DFT results

C18H14N2O2Se2 [P21/c, #14] / r²SCAN+D3(BJ) / conduction-band effective mass: 6.16 m_e